When the Zn_{Si}–F_{i} complex in diamond cubic Si [Fd-3m] (charge +1, spin 1, about Cs symmetry, nucleus: Si with 4 Si at 2.34 to 2.36 Å, 5.76 Å from the atom with the most spin) is calculated with HSE (remark: the ground state is unsure; not fully relaxed; sensitive to the k-mesh), the Voronoi spin population of the atom is 0.015 electrons, the s-projected spin magnetization within the atom's PAW sphere is 0.001 electrons, the p-projected spin magnetization within the atom's PAW sphere is 0.005 electrons and the atomic d spin population ρ_d (PAW sphere) is 0.001 electrons.